Q: What does r2SCAN+rVV10 give for the etch step (*O)3Si(OH) + HF(g) + HF(g) → (*O)3SiF + HF(g) + H2O(g) (HF replacing OH, with a second HF as the proton's relay) on amorphous SiO2 with an OH coverage of 4.1 nm⁻² (initial Si site coordination: 4 O at 1.60/1.63/1.64/1.64 Å, A_cell = 1.45 nm²) (remark: not checked against measurements; one patch of a glass that a learned potential made; one site of one small amorphous model; the surface is metastable, as it has a lower form)?
A: The co-adsorption energy of both molecules before reaction (negative if bound) is -1.30 eV, the reaction energy (from the separated reactants to the separated products) is -0.28 eV, the reaction energy (from the separated reactants to the adsorbed products, before desorption) is -1.69 eV and the desorption energy of both gaseous products is 1.41 eV.